DFT results

| compound | space group | method | calculated bandgap [eV] |
|---|---|---|---|
| BaRbSb | P63/mmc, No. 194 | DFT-HSE06 | 0.87 |
| C9H12N2O4 | P21, No. 4 | DFT-HSE06 | 3.80 |
| ScNaRb2Sb2 | Ibam, No. 72 | r2SCAN+rVV10 | 1.27 |
| C6H6Br2Cl2CuN4 | P21/c, No. 14 | DFT-HSE06 | 2.99 |
| CsB3H8 | Cmcm | DFT-HSE06 | 7.14 |
| spodiosite-type CrCa2O4Cl | - | DFT-HSE06 | 2.29 |
| NbVB4 | Immm | DFT-r2SCAN | 0.00 |
| VTl3Cl7 | Cm, No. 8 | r2SCAN+U+rVV10 | 0.54 |
| Cs2SiTeSeS | C2/m, No. 12 | DFT-HSE06 | 3.01 |
| VCo2S3 | P21/m, No. 11 | DFT-HSE06 | 0.89 |
| LaNiCuAs2 | I-4m2 | DFT-HSE06 | 0.00 |
| TcAgCl6 | C2/m, No. 12 | DFT-HSE06 | 0.56 |
| Cu3Na2CsP2 | R-3m, No. 166 | DFT-HSE06 | 1.13 |
| CrGa2La3O9 | P-3m1, No. 164 | r2SCAN+U | 2.64 |
| PuNa2CsCl6 | R3, No. 146 | DFT-HSE06 | 3.71 |
| PbCo2Cl6 | C2/m | r2SCAN+U+rVV10 | 3.07 |